At the r2SCAN+D3(BJ)-ATM level, VS2IBr in P-1 shows an atomic volume of 25.1 A^3/atom.

According to BEEF-vdW, MoVSe4 in P-6m2 has an atomic volume of 22.4 A^3/atom.

At the HSE06 level, Al<sub>4</sub>CuIr in #12 shows an atomic volume of 14.2 A^3/atom.

According to PBEsol, PbCaO<sub>3</sub> in #148 (with the lattice vectors of CaSnO<sub>3</sub>) has a min. optical phonon freq. at Γ (imag. as negative) of 101.4 cm^-1, an orientationally averaged electronic relative permittivity ε<sub>r</sub>,∞ of 4.680, an isotropically averaged refractive index n(λ → ∞) of 2.163 and a double refraction (n<sub>e</sub> − n<sub>o</sub>) of -0.143.

At the HSE06+D3 level, As2SSe2 in R-3m shows a calculated E<sub>g</sub> of 0.96 eV. In the lab, As2SSe2 (amorphous) shows an optical gap of 1.62 eV (298 K, glass; edge at 15% transmission, 0.178 cm thick (absorption about 8 cm-1), optical transmission).

At the r²SCAN level, Sc<sub>2</sub>Te<sub>3</sub> in #167 shows an a-axis lattice constant of 7.270 Å, a cell length c of 20.00 Å, a density of 5.144 g/cm^3 and a mean nearest-neighbour distance of 2.912 Å. When Sc2Te3 (phase not stated) is measured, the density is 5.29 g/cm³.

According to PBEsol, Ni<sub>2</sub>AgTa in #139 has a C<sub>13</sub> of 206.6 GPa, a C<sub>33</sub> of 228.6 GPa, a C<sub>44</sub> of 117.8 GPa, a Poisson's ratio (Voigt–Reuss–Hill average) of 0.391, a v<sub>L</sub> (polycrystal) of 4.722 km s⁻¹ and a S-wave velocity of the polycrystalline material of 1.995 km s⁻¹.

According to DD-r2SCANH+SOC, SrIn2I4 in C2/m has a calculated minimum direct energy gap of 3.740 eV.

At the HSE06 level, AgCuPbGeS<sub>3</sub>Se in #1 shows a min. optical phonon freq. at Γ (imag. as negative) of 13.17 cm^-1.

At the PBEsol level, RhPtMo<sub>2</sub> in #25 shows a formation energy from the elements of -0.31 eV per atom.

At the HSEsol level, Au<sub>2</sub>RaCl<sub>6</sub> in #71 shows an electronic DOS in a window of about ±0.2 eV centered on the Fermi energy of 0.097 states/eV per atom.

At the LDA level, Ca2HfZr3Ir4 in C222 (remark: doubtful: it includes the strain energy of another functional's geometry) shows a formation energy from the elements of -0.67 eV per atom.

At the HISS level, GaAgCl<sub>3</sub>Br in #1 shows a calculated minimum direct energy gap of 5.480 eV, a VRH shear modulus G of 1.94 GPa, a VRH Young's modulus of 5.00 GPa, a Poisson's ratio (Voigt–Reuss–Hill average) of 0.288, a v<sub>L</sub> (polycrystal) of 1.464 km s⁻¹ and a S-wave velocity of the polycrystalline material of 0.799 km s⁻¹.

At the PET-OMat-S (machine-learned potential) level, SrPbSe2 in R-3m shows an atomic volume of 30.9 A^3/atom.

At the r2SCAN+SOC level, ordered ZrAl<sub>0.5</sub>In<sub>0.5</sub> in #139 (with the lattice vectors of Zr<sub>2</sub>ZnIn) shows a calculated E<sub>g</sub> of 0.00 eV.

According to PBEsol, Al<sub>3</sub>CuAs<sub>2</sub>Se<sub>2</sub> in #115 has an atomic volume of 22.1 A^3/atom.

According to PET-OMAD-S (machine-learned potential), ordered Ge<sub>0.125</sub>Si<sub>0.875</sub> in #25 has an atomic volume of 20.3 A^3/atom.

According to PET-OMat-S (machine-learned potential), ErRh2PtB in P4/mmm has a formation energy from the elements of -0.87 eV per atom.

At the r²SCAN level, Ca4H6BrCl in C2/m (+0.75% biaxial strain in the (010) plane) shows an atomic volume of 14.7 A^3/atom.

At the HSE06 level, GaZn<sub>2</sub>Ca<sub>3</sub> in #123 shows an atomic volume of 25.3 A^3/atom.

At the LDA+U level, IrCuS<sub>2</sub> in #11 (remark: doubtful) shows a hole effective mass (harmonic mean over directions) of 0.783 m_e.

At the PET-OMAD-S+D3(BJ) (machine-learned potential) level, ordered SiS<sub>0.5</sub>Se<sub>1.5</sub> in #8 (remark: doubtful: it relaxed to a cell whose proportions differ from the given one's by over 8%) shows a VRH shear modulus G of 12.19 GPa, a VRH Young's modulus of 30.39 GPa and a Poisson's ratio (Voigt–Reuss–Hill average) of 0.246.

At the r²SCAN level, ordered Hg<sub>0.2</sub>Zn<sub>0.8</sub>S in #82 (ε<sub>biax</sub> = +1.6% in the (001) plane) (remark: without LO-TO splitting) shows a top zone-centre optical mode of 319 cm^-1.

According to HSE06, RbCsGeBr<sub>3</sub>Cl in #107 has an atomic volume of 37.9 A^3/atom.

According to PET-OMat-S+D3(BJ) (machine-learned potential), In<sub>2</sub>Ni<sub>4</sub>Ti<sub>4</sub>SbAs in #82 has a formation energy from the elements of -0.49 eV per atom.

According to PET-MAD-S 1.6 (machine-learned potential), Ti<sub>2</sub>ZrHfSi<sub>2</sub> in #8 has a VRH shear modulus G of 79.78 GPa, a VRH Young's modulus of 195.7 GPa, a Poisson's ratio (Voigt–Reuss–Hill average) of 0.227, a v<sub>L</sub> (polycrystal) of 5.796 km s⁻¹, a S-wave velocity of the polycrystalline material of 3.447 km s⁻¹ and a Debye temperature from elastic constants of 438.7 K.

At the PBEsol+DMFT level, Ni<sub>2</sub>RuW in #139 shows a maximum long-time d-shell magnetic moment in the paramagnetic phase of 0.146 μB, a largest instantaneous d-electron local moment of 1.500 μB and a quasiparticle mass enhancement of 1.293.

At the SOGGA level, HgMnCl<sub>2</sub> in #12 shows a formation energy from the elements of -0.69 eV per atom.

According to MACE-MPA-0 (machine-learned potential), Ti2WNi in Fm-3m (+1% uniaxial strain along [001]) has a min. optical phonon freq. at Γ (imag. as negative) of 173.4 cm^-1.

According to HSE06, Zn<sub>2</sub>BeHgS<sub>4</sub> in #160 has an effective mass of electrons of 0.22 m_e.

At the PBEsol level, InCd<sub>2</sub>N in #194 shows a formation energy from the elements of 0.41 eV per atom.

At the r²SCAN level, GaScCdSe<sub>2</sub>Te<sub>2</sub> in #5 shows a formation energy from the elements of -0.88 eV per atom.